We ran RPBE//rev-vdW-DF2 on Mo(CH2CHCH2)Cp(CO)2 adsorbed on Mo(110) precovered with 4.6 H per nm² (A = 1.75 nm²) (remark: the same calculation in rev-vdW-DF2 missed its lab check on clean surfaces; a bond is so stretched that an adsorbate may be little more than its pieces; an adsorbed state may be short-lived; it may split as it lands) and found that its ΔΔE_ads vs. clean surface (positive = weaker binding) is 0.10 eV.
When the Na interstitial in Al₇ScN₈ [Cm] (chemically ordered alloy) is calculated with DD-RSH-CAM (remark: this charge state isn't settled), the nearest-neighbour Na–N distance, charge state -1 is 2.15 angstrom and the nearest-neighbour Na–N distance, charge state -2 is 2.13 angstrom.
When a Ga dangling bond (backed by three N) with Si in place of the Ga near the interface of Si3N4 on the polar faces of GaN (Si₃N₄/GaN interface 1, gallium-polar (0001) orientation of the GaN, 0.6 Å into the GaN) is calculated with r2SCAN (remark: one site in one model; the same calculation in HSE06 missed its lab check), the +1/0 CTL relative to the GaN VBM is 1.74 eV.
We ran RPBE//rev-vdW-DF2 on the fragmentation of surface-bound SiIOCH(CH₂N(CH₃)₂)(CH₃) into SiI and 1-dimethylamino-2-propanolate (dmap) adsorbates on δ-Ni₂Si(100) with nickel termination (lattice constants b < a < c) (dmap: 1-dimethylamino-2-propoxide) (remark: further bonds break past the saddle) and found that its intrinsic activation energy of the surface step, from the adsorbed reactant is 1.22 eV.